Computed values

Within PBE+D3(BJ), an arsenic dopant on a selenium site (site 2 of 3) in Mo₂V₂S₅Se₃ (space group P3m1) (with 16.7% arsenic) is found to have a density of states within about 0.4 eV of the Fermi energy of 0.376 states/eV per atom, a spin polarization near EF of -14.47 %, a total magnetic moment per cell of 3.088 μ_B and a max. atomic spin moment ms of 0.747 μ_B. C15 ZrV₂ (space group Fd3̄m) was studied in optB88-vdW, where its density of states within about 0.4 eV of the Fermi energy equals 1.644 states/eV per atom. Mo2S2SeTe (space group P3m1) (under -3% of biaxial strain in the (0001) plane) was studied in PBE+D3(BJ), where its a equals 3.166 Å and its c equals 12.72 Å. Within PBE, a (001)-oriented slab of TiC (~11 Å thick) is found to have a density of states within about 0.2 eV of the Fermi energy of 0.158 states/eV per atom. Within PBE, a (111)-oriented slab of Ag (thickness ≈ 10 Å, Sn substituted for the outermost Ag) is found to have a mean NN distance of 2.934 Å, a height difference Δz between the highest and lowest atoms of 7.620 Å and a separation between a replacement atom and the closest atom in the rest of the thin film of 3.107 Å. Within LDA, RuFe₂Ni(110) surface (space group P4/mmm) (slab thickness = 8.4 Å) is found to have a work function Φ of 5.09 eV. Within PBE+D3(BJ), In₄Ga₁₂Te₄SbSe₁₁ (space group P3m1) (remark: doubtful: the moment doesn't fit the electron count, so bands are partly filled on this k-mesh) is found to have a max. atomic spin moment ms of 0.038 μ_B. A neutral Li interstitial in cubic ZrO2 (space group Fm-3m) (24-atom cell) was studied in PBE, where its total magnetic moment per cell equals 1.001 μ_B and its max. atomic spin moment ms equals 0.093 μ_B.